Al4TaTi(010) slab (Cmcm), 18.2 Å thin film
functional: DFT (PBEsol)
γ_surf: 1.94 J/m2

ordered Hf0.6Zr0.2Ti0.2Se2 (Cm), two-dimensional structure, 1-layer
functional: DFT (r2SCAN)
electron affinity: 5.30 eV

AgBC4N3P (R3m)
functional: DFT (PBEsol)
mean atomic volume: 20.0 A^3/atom

La4NiPd2Pt (Pmm2)
functional: DFT (r2SCAN)
mean atomic volume: 24.9 A^3/atom